DFT results

reaction Al(C2H5)2(EtCp)* → Al(C2H5)(EtCp)* + C2H5* on Al-terminated NiAl(100) by harmonic transition-state theory on rev-vdW-DF2 (remark: this method missed its lab check on barriers; an adsorbate's ring lies on the surface, and has nearly left its metal) => log10(k1/s⁻¹), forward step, T = 200 °C 7.5, log10(k1/s⁻¹), forward step, T = 300 °C 8.5, log10(k1/s⁻¹), forward step, T = 400 °C 9.2, 300 °C reverse rate constant per site at unit coverages, log10(k/s⁻¹) 4.5
the reaction CH3CH2CH3* → CH3CH2CH2* + H* on Al/Cu-terminated θ-CuAl2(101) by harmonic transition-state theory on r2SCAN+rVV10//rev-vdW-DF2 (remark: the same calculation in rev-vdW-DF2 missed its lab check on barriers) => log10(k1/s⁻¹), forward step, T = 200 °C -2.6, log10(k1/s⁻¹), forward step, T = 300 °C -0.1, log10(k1/s⁻¹), forward step, T = 400 °C 1.6, 300 °C reverse rate constant per site at unit coverages, log10(k/s⁻¹) -0.5, common logarithm of the reaction probability per molecule striking the surface from the gas at 300 °C -12.8
the reaction Al(CH3)3* → Al(CH3)2* + CH3* on Al/Cu-terminated η2-CuAl(001) (axes b < c < a) by harmonic transition-state theory on RPBE//rev-vdW-DF2 => log10(k1/s⁻¹), forward step, T = 200 °C 12.4, log10(k1/s⁻¹), forward step, T = 300 °C 12.5, log10(k1/s⁻¹), forward step, T = 400 °C 12.6, 300 °C reverse rate constant per site at unit coverages, log10(k/s⁻¹) 9.3, common logarithm of the reaction probability per molecule striking the surface from the gas at 300 °C -3.1
reaction Ir(MeCp)(chd)* → Ir(MeCp)* + chd* on Ir(211) precovered with 7.7 O per nm², 1.82 nm² cell, chd: 1,3-cyclohexadiene by harmonic transition-state theory on optB88-vdW//rev-vdW-DF2 (remark: the same calculation in rev-vdW-DF2 missed its lab check on clean surfaces' barriers; an adsorbate's ring lies on the surface, and has nearly left its metal; an adsorbed state may be short-lived; the barrier may be far too high, as the path may not begin at the reactant's lowest pose; DFT didn't follow the whole path; may be too fast, as any rise to the separated fragments isn't counted) => log10(k1/s⁻¹), forward step, T = 200 °C 7.0, log10(k1/s⁻¹), forward step, T = 300 °C 8.3, log10(k1/s⁻¹), forward step, T = 400 °C 9.2
elementary step *Al(CH₃)₃I + *MoO₂I → *Al(CH₃)₂I + *MoO₂(CH₃)I on the Mo(111) surface by harmonic transition-state theory on RPBE//rev-vdW-DF2 (remark: a pose with a barely broken bond is lower; the path may rise further; only an estimate, as no saddle converged) => log10(kf/s⁻¹) at 200 °C, per site at unit coverages -0.4, log10(kf/s⁻¹) at 300 °C, per site at unit coverages 1.9, log10(kf/s⁻¹) at 400 °C, per site at unit coverages 3.5
decomposition of AlI* to Al* and I* on the (110) surface of RhAl, Al/Rh-terminated and precovered with 7.9 P per nm², 1.01 nm² cell by harmonic transition-state theory on r2SCAN+rVV10//rev-vdW-DF2 (remark: the same calculation in rev-vdW-DF2 missed its lab check on clean surfaces' barriers; the surface itself rearranges; the layer rearranges into a lower form than its reference; the layer has a lower arrangement that the search missed; counts from the reactant's rearranged layer; the search may have missed a lower arrangement of the layer) => log10(k1/s⁻¹), forward step, T = 200 °C -4.3, log10(k1/s⁻¹), forward step, T = 300 °C -1.4, log10(k1/s⁻¹), forward step, T = 400 °C 0.6
the reaction MoCl5* → MoCl4* + Cl* on Si-terminated tetragonal MoSi2(112) precovered with 4.8 Cl per nm², 1.24 nm² cell by harmonic transition-state theory on r2SCAN+rVV10//rev-vdW-DF2 (remark: the same calculation in rev-vdW-DF2 missed its lab check on clean surfaces' barriers; the surface itself rearranges; the layer rearranges into a higher form than its reference, and a lower one may exist; it may split as it lands; may be too fast, as any rise to the separated fragments isn't counted) => log10(k1/s⁻¹), forward step, T = 200 °C 6.9, log10(k1/s⁻¹), forward step, T = 300 °C 7.9, log10(k1/s⁻¹), forward step, T = 400 °C 8.7
the reaction Ru(C2H5)Cp(CO)2* + O* → Ru(C2H5)(CO)2* + cyclo[CH(O)CHCHCHCH]* on Ru(0001) precovered with 7.5 O per nm², 1.59 nm² cell by harmonic transition-state theory on RPBE//rev-vdW-DF2 (remark: an adsorbed state may be short-lived; the barrier may be far too high, as the path may not begin at the reactant's lowest pose; the barrier may be too low, as DFT didn't follow the whole path; DFT didn't follow the whole path; may be too fast, as any rise to the separated fragments isn't counted) => log10(kf/s⁻¹) at 200 °C, per site at unit coverages -15.4, log10(kf/s⁻¹) at 300 °C, per site at unit coverages -10.2, log10(kf/s⁻¹) at 400 °C, per site at unit coverages -6.5
reaction Rh(acac)(cod)* → Rh(acac)* + cod* on Rh(211) precovered with 1.1 acac per nm², 1.78 nm² cell, acac: acetylacetonate, cod: 1,5-cyclooctadiene by harmonic transition-state theory on rev-vdW-DF2 (remark: this method missed its lab check on clean surfaces' barriers; the barrier may be far too high, as the path may not begin at the reactant's lowest pose; close to its periodic image, so may depend on the cell's size; DFT didn't follow the whole path; may be too fast, as any rise to the separated fragments isn't counted) => log10(k1/s⁻¹), forward step, T = 200 °C 1.7, log10(k1/s⁻¹), forward step, T = 300 °C 3.8, log10(k1/s⁻¹), forward step, T = 400 °C 5.2, log10(reaction probability per collision from the gas) at 300 °C, site blocking by the layer ignored 0.0
dissociation of adsorbed Si₂Cl₆ into SiCl₂SiCl₃* and Cl* on Si-terminated CoSi₂(111) bearing 1.8 PF₃ per nm², 1.12 nm² cell by harmonic transition-state theory on optB88-vdW//rev-vdW-DF2 (remark: the same calculation in rev-vdW-DF2 missed its lab check on clean surfaces' barriers; may be too fast, as any rise to the separated fragments isn't counted) => log10(k1/s⁻¹), forward step, T = 200 °C 0.2, log10(k1/s⁻¹), forward step, T = 300 °C 2.3, log10(k1/s⁻¹), forward step, T = 400 °C 3.9, log10(reaction probability per collision from the gas) at 300 °C, site blocking by the layer ignored -7.7
the reaction ZrBr3* → ZrBr2* + Br* on Al-terminated D023-ZrAl3(110) by harmonic transition-state theory on optB88-vdW//rev-vdW-DF2 (remark: the same calculation in rev-vdW-DF2 missed its lab check on barriers) => log10(k1/s⁻¹), forward step, T = 200 °C 9.9, log10(k1/s⁻¹), forward step, T = 300 °C 10.4, log10(k1/s⁻¹), forward step, T = 400 °C 10.7, 300 °C reverse rate constant per site at unit coverages, log10(k/s⁻¹) 7.9
CHCHC(ads) → CHC(ads) + CH(ads) on Ni₂Al₃(101̄1) with Al termination by harmonic transition-state theory on RPBE//rev-vdW-DF2 (remark: a much lower path may exist) => log10(k1/s⁻¹), forward step, T = 200 °C -3.5, log10(k1/s⁻¹), forward step, T = 300 °C -0.6, log10(k1/s⁻¹), forward step, T = 400 °C 1.4, 300 °C reverse rate constant per site at unit coverages, log10(k/s⁻¹) -3.1
the reaction Ti(N(CH3)2)2Cl2* → Ti(CH3NCH2)(N(CH3)2)Cl2* + H* on Al-terminated γ-TiAl(110) precovered with 17.5 Al per nm², 1.37 nm² cell by harmonic transition-state theory on RPBE//rev-vdW-DF2 (remark: the barrier may be too high, as the path starts above the reactants' lowest state; the barrier may be too low, as DFT didn't follow the whole path; may be too fast, as any rise to the separated fragments isn't counted; the reactant is unbound in this method, so this means little) => log10(k1/s⁻¹), forward step, T = 200 °C 5.9, log10(k1/s⁻¹), forward step, T = 300 °C 7.2, log10(k1/s⁻¹), forward step, T = 400 °C 8.1
reaction Si2Cl6* → SiCl2SiCl3* + Cl* on Si-terminated IrSi(011) (axes b < a < c) precovered with 7.6 Cl per nm², 1.57 nm² cell by harmonic transition-state theory on optB88-vdW//rev-vdW-DF2 (remark: the same calculation in rev-vdW-DF2 missed its lab check on clean surfaces' barriers; the layer rearranges into a higher form than its reference, and a lower one may exist; may be too fast, as any rise to the separated fragments isn't counted) => log10(k1/s⁻¹), forward step, T = 200 °C -16.2, log10(k1/s⁻¹), forward step, T = 300 °C -11.4, log10(k1/s⁻¹), forward step, T = 400 °C -8.0, log10(reaction probability per collision from the gas) at 300 °C, site blocking by the layer ignored -23.3
splitting of surface-bound Si₃H₈ into adsorbed SiH₃SiH₂SiH₂ and one hydrogen adatom on the silicon-terminated (110) face of Mo₃Si precovered with 17.0 oxygen atoms per square nanometer, 1.35 nm² cell by harmonic transition-state theory on RPBE//rev-vdW-DF2 (remark: the surface itself rearranges; the layer rearranges into a lower form than its reference; an adsorbed state may be short-lived; it may split as it lands; the layer has a lower arrangement that the search missed; counts from the reactant's rearranged layer; the top may be too high, as its layer is in a higher form than the reactant's; the search may have missed a lower arrangement of the layer; may include a further rebuilding of the surface; a lower path, on which other bonds change too, may exist; the reactant is unbound in this method, so this means little) => log10(k1/s⁻¹), forward step, T = 200 °C -2.0, log10(k1/s⁻¹), forward step, T = 300 °C 0.5, log10(k1/s⁻¹), forward step, T = 400 °C 2.3
AlCl₂F* → AlCl₂* + F* on Al/Ir-terminated IrAl(110) with 11.7 F/nm² preadsorbed, 1.02 nm² cell by harmonic transition-state theory on rev-vdW-DF2 (remark: this method missed its lab check on clean surfaces' barriers; the surface itself rearranges; an adsorbed state may be short-lived; the layer has a lower arrangement that the search missed; the layer rearranges into a higher form than its reference, and a lower one may exist; may include a further rebuilding of the surface; only an estimate, as no saddle converged; may be too fast, as any rise to the separated fragments isn't counted) => log10(k1/s⁻¹), forward step, T = 200 °C -2.5, log10(k1/s⁻¹), forward step, T = 300 °C 0.3, log10(k1/s⁻¹), forward step, T = 400 °C 2.2